{"compound": "TaW2Si4N9", "space_group": "P3m1", "method": "DFT (r2SCAN)", "volume per atom [A^3/atom]": 10.5}